| Crystal | Symmetry | System | Method | Calculated HOMO-LUMO gap [eV] |
|---|---|---|---|---|
| ScNi$_2$B | P3$_2$12 | Ag$_{Ni}$ defect, site fraction 1/18 | DFT-r2SCAN | 0.000 |
| RuOsTe4 | P2/m | Sb substituting for Os, 1 in 4 | DFT (LDA) | 0.000 |